Simulation summary

1. LaCuZnP2 (P3m1), temperature: 900, bands: hse06, carriers: electrons, doping: 19: perturbation theory (r2SCAN) ε∞ (AMSET input) 16.0
2. MgSb2Te4 (R-3m), temperature: 300, bands: hse06, carriers: electrons, doping: 19: perturbation theory (r2SCAN) ε∞ (AMSET input) 17.3
3. HgAsP (P4_12_12), temperature: 600, bands: hse06, carriers: holes, doping: 19: perturbation theory (r2SCAN) ε∞ (AMSET input) 13.7
4. Pb4Te2SeS (R-3m), temperature: 300, bands: hse06, carriers: electrons, doping: 19: perturbation theory (r2SCAN) ε∞ (AMSET input) 19.2
5. CdSb2 (Pna21), temperature: 900, bands: hse06, carriers: electrons, doping: 19: perturbation theory (r2SCAN) ε∞ (AMSET input) 12.1
6. Cd4In6Sb12Te (I-43m), temperature: 300, bands: hse06, carriers: electrons, doping: 19: perturbation theory (r2SCAN) ε∞ (AMSET input) 11.4
7. PbSnGe2Te4 (R3m), temperature: 900, bands: hse06, carriers: electrons, doping: 19: perturbation theory (r2SCAN) ε∞ (AMSET input) 34.8
8. Zn2Mo3O8 (P6_3mc), temperature: 900, bands: hse06, carriers: electrons, doping: 19: perturbation theory (r2SCAN) ε∞ (AMSET input) 6.2
9. MgCdSe4 (R-3), temperature: 600, bands: hse06, carriers: holes, doping: 19: perturbation theory (r2SCAN) ε∞ (AMSET input) 7.6
10. AgAuAs2Te2 (Cc), temperature: 600, bands: hse06, carriers: holes, doping: 19: perturbation theory (r2SCAN) ε∞ (AMSET input) 22.9
11. Ga2Te5 (Pnnm): perturbation theory (r2SCAN) ε∞ (AMSET input) 12.0
12. cubic AlSb, temperature: 600, bands: hse06, carriers: electrons, doping: 19: perturbation theory (r2SCAN) ε∞ (AMSET input) 10.2
13. Cu2AgSnP7 (P2_1): perturbation theory (r2SCAN) ε∞ (AMSET input) 15.8
14. CdAs2 (I4_122), temperature: 900, bands: hse06, carriers: electrons, doping: 19: perturbation theory (r2SCAN) ε∞ (AMSET input) 12.4
15. PdO2 (P-3m1), temperature: 300, bands: hse06, carriers: holes, doping: 20: perturbation theory (r2SCAN) ε∞ (AMSET input) 10.2
16. Cu3TaTe4 (Fmm2): perturbation theory (r2SCAN) ε∞ (AMSET input) 9.5
17. CuGaCl4 (P-42c), temperature: 300, bands: hse06, carriers: electrons, doping: 19: perturbation theory (r2SCAN+U) ε∞ (AMSET input) 3.1
18. BaCuScTe3 (Cmcm), temperature: 600, bands: hse06, carriers: holes, doping: 19: perturbation theory (r2SCAN) ε∞ (AMSET input) 9.5
19. In4S3 (C2/m), temperature: 600, bands: hse06, carriers: holes, doping: 19: perturbation theory (r2SCAN) ε∞ (AMSET input) 9.3
20. YGeSbTe4 (Cm): perturbation theory (r2SCAN) ε∞ (AMSET input) 11.4
21. GaAlTe2 (R3m), temperature: 600, bands: hse06, carriers: electrons, doping: 19: perturbation theory (r2SCAN) ε∞ (AMSET input) 7.8
22. Cd2AsP (P2_1/c), temperature: 900, bands: hse06, carriers: electrons, doping: 19: perturbation theory (r2SCAN) ε∞ (AMSET input) 15.4
23. KMo2O4 (P1), temperature: 900, bands: hse06, carriers: electrons, doping: 19: perturbation theory (r2SCAN) ε∞ (AMSET input) 15.8
24. B4 ZnO: perturbation theory (r2SCAN) ε∞ (AMSET input) 4.4
25. stannite-type Cu2CdSiTe4, temperature: 600, bands: hse06, carriers: holes, doping: 19: perturbation theory (r2SCAN) ε∞ (AMSET input) 10.8
26. Cd2Te3O8 (C2/c), temperature: 900, bands: hse06, carriers: holes, doping: 19: perturbation theory (r2SCAN) ε∞ (AMSET input) 3.7
27. hexagonal GeSb2Te4 (R-3m), temperature: 600, bands: hse06, carriers: holes, doping: 19: perturbation theory (r2SCAN) ε∞ (AMSET input) 42.8
28. Cu2ZnSiTe4 (I-4), temperature: 600, bands: hse06, carriers: holes, doping: 19: perturbation theory (r2SCAN) ε∞ (AMSET input) 11.0
29. Mg5SiSb2 (R-3m), temperature: 300, bands: hse06, carriers: electrons, doping: 19: perturbation theory (r2SCAN) ε∞ (AMSET input) 12.0
30. Sn2SbTe2 (R3m), temperature: 300, bands: hse06, carriers: electrons, doping: 19: perturbation theory (r2SCAN) ε∞ (AMSET input) 49.3
31. InGaTe2 (Pm): perturbation theory (r2SCAN) ε∞ (AMSET input) 8.6
32. CdZnAs4 (F222), temperature: 600, bands: hse06, carriers: electrons, doping: 19: perturbation theory (r2SCAN) ε∞ (AMSET input) 13.4